Simulation summary

- Ba₂ZrTiO₆ [P4mm], (001) biaxial strain, ε = -3.6%: GGA-PBEsol effective mass of electrons 0.70 m0
- Ga2PAs [P3m1]: GGA-PBEsol effective mass of electrons 0.15 m0